First-principles data

With LAK on r2SCAN geometries, we obtain for InAs (F-43m) with S replacing 3.12% of the As atoms (5.6×10²⁰ cm⁻³) (regular array of uncharged dopant atoms, r2SCAN+rVV10-optimized cell of the undoped host, spin-orbit effects omitted) (remark: the same calculation in HSE06 missed its lab check) a calculated electron-induced band gap change in the pristine host (jellium model, equal carrier density) of -0.007 eV.